Calculated properties

GaN, complex of a Mn dopant on a Ga site and a vacancy on the N sublattice, charge +3, spin 2, about Cs symmetry, nucleus: Ga with 4 N at 1.92 to 1.95 Å, 3.26 Å from the atom with the most spin, mean of 2 alike by DD-PBE0 on HSE06 geometries (remark: the isotropic part lacks core polarization) -> ⁶⁹Ga isotropic hyperfine coupling 18.7 MHz, axial hyperfine coupling constant b of ⁶⁹Ga (with A∥ = a + 2b) 1.42 MHz
GaP, Rh dopant on a Ga site, net spin 0 μB at charge +2 and 1 μB at charge +1 by HISS (remark: such values missed their lab check) -> vertical emission energy for radiative electron capture at charge state +2 2.25 eV, vertical photoionization energy for hole emission from charge state +2 0.30 eV
In-Ga-Zn oxide (amorphous, 2:1:3 metal atomic ratio), O atom (bonded to 2 In and 2 Zn; 3.37 Å from the defect) at an O vacancy holding one H (charge -1; as H on metal; the missing O was bonded to 3 In; nearest metals In at 2.1 Å, In at 2.6 Å, In at 2.6 Å, Ga at 2.6 Å and Ga at 3.1 Å) by r²SCAN (remark: not checked against measurements; a learned potential made the glass; the structure isn't a minimum in HSE06; it may ionize in a larger cell; metals trap two of the electrons, and in HSE06 such forms are almost never as stable as charge +1; without the cell's charged background, about 0.2 eV higher per unit of positive charge; with the core hole its sign may differ) -> O 1s binding energy shift without final-state effects, relative to the O average in the defect-free film -0.27 eV, initial-state O 1s core-level binding energy shift relative to the same atom in the defect-free structure -0.05 eV
In-Ga-Zn oxide (amorphous, 2:3:1 metal atomic ratio), Ga atom (neighbours O at 1.88, 1.92 and 1.95 Å; H at 1.51 Å; nearest metal Ga at 3.05 Å; 1.51 Å from the defect) at an O vacancy holding one H (charge -1; as H on metal; the missing O was bonded to 2 In and 2 Ga; nearest metals In at 1.6 Å, In at 2.1 Å, Ga at 2.2 Å, Ga at 2.3 Å and Zn at 3.4 Å) by r²SCAN (remark: not checked against measurements; a learned potential made the glass; metals trap two of the electrons, and in HSE06 such forms are almost never as stable as charge +1; without the cell's charged background, about 0.2 eV higher per unit of positive charge; with the core hole its sign may differ) -> Ga 1s binding energy shift without final-state effects, relative to the Ga average in the defect-free film 0.28 eV, initial-state Ga 1s core-level binding energy shift relative to the same atom in the defect-free structure -0.26 eV
tetragonal TiSrO3, complex of a vacancy on the O sublattice and a H interstitial defect, charge +1, Cs but nearly C2v symmetry, atom: the defect's H, with 2 Ti and 2 Sr as neighbours by r²SCAN (remark: the perfect host has unstable modes in r2SCAN; the H fills the vacancy) -> highest single-atom vibrational wavenumber with all other atoms frozen 1242 cm⁻¹, single-atom vibrational frequency along the axis of intermediate stiffness with all other atoms frozen 851 cm⁻¹, Einstein-oscillator wavenumber ν̃_E for one atom vibrating along its axis of smallest force constant in an otherwise rigid lattice 845 cm⁻¹
uncovered (111) face of rhodium, band of the C-H stretch of CH bonded to two C and Rh (the higher in wavenumber of 2 such; 4 modes per cell) at the reacting site before the step C5H5* + H* → CpH (earlier: CpH dissociates at a bond to H), 1.0 nm² cell by rev-vdW-DF2 -> avg. bond length (stretching bonds) 1.093 angstrom
CHOH adsorbed on CO-precovered Mo(321) with 9.0 CO per nm², 1.11 nm² cell by optB88-vdW//rev-vdW-DF2 (remark: the same calculation in rev-vdW-DF2 missed its lab check on clean surfaces; the layer rearranges into a higher form than its reference, and a lower one may exist; the layer has a lower arrangement that the search missed; the search may have missed a lower arrangement of the layer) -> formation energy taking CH4(g), H2O(g) and H2(g) as reference states 1.25 eV, E_ads − E_ads(clean surface), positive if weaker 0.32 eV
hydroxylated (0001) slab of hexagonal La2O3 bearing 10.0 OH per square nanometer of surface, reaction O-H* + O-AlMe2* → (O)2AlMe* + CH4 (later ligand exchange; following O-H* + AlMe3 → O-AlMe2* + CH4; the grafted Al is bonded to one O and one OH of the surface), 1.20 nm² cell by r2SCAN+rVV10 (remark: not checked against measurements) -> reaction energy to separated products at the most favorable site found -0.42 eV